{"formula": "ordered PbS0.75Se0.25", "sg": "Pmmn", "xc": "M06-2X", "theoretical VBM–CBM gap [eV]": 3.66}
{"formula": "NaAgCdPbO4", "sg": "I-4", "xc": "HSE06", "remark": "doubtful", "theoretical VBM–CBM gap [eV]": 1.08}
{"formula": "CuAl3As2Te2", "sg": "P-4m2", "case": "lattice fixed to that of CuGa3As2Te2", "xc": "r2SCANh", "theoretical VBM–CBM gap [eV]": 1.68}
{"formula": "Na2YLiI5Br", "sg": "P1", "xc": "r2SCAN", "theoretical VBM–CBM gap [eV]": 3.77}
{"formula": "YHfIr2", "sg": "P4/mmm", "xc": "HSEsol", "theoretical VBM–CBM gap [eV]": 0.00}
{"formula": "ordered AlP0.5Sb0.5", "sg": "R3m", "case": "P = 1 GPa", "xc": "B1WC", "theoretical VBM–CBM gap [eV]": 1.09}
{"formula": "YPt2NiB", "sg": "P4/mmm", "xc": "HSE06", "theoretical VBM–CBM gap [eV]": 0.00}
{"formula": "Ga3NP2", "sg": "C222", "case": "on the lattice of Al3NP2", "xc": "B3PW91", "theoretical VBM–CBM gap [eV]": 1.37}
{"formula": "FeCo2Ga3", "sg": "P4/mmm", "xc": "r2SCAN", "remark": "doubtful: it relaxed to a cell whose proportions differ from the given one's by over 8%", "theoretical VBM–CBM gap [eV]": 0.00}
{"formula": "Rb5HBr3F", "sg": "Cm", "xc": "HSE06", "theoretical VBM–CBM gap [eV]": 4.19}
{"formula": "ordered Hf0.5Zr1.5Pd", "sg": "P4mm", "case": "P = 8 GPa", "xc": "r2SCAN", "theoretical VBM–CBM gap [eV]": 0.00}
{"formula": "Sc2InN3", "sg": "P-3m1", "case": "biaxially strained by -3.6% in the (0001) plane", "xc": "PBE0", "theoretical VBM–CBM gap [eV]": 2.52}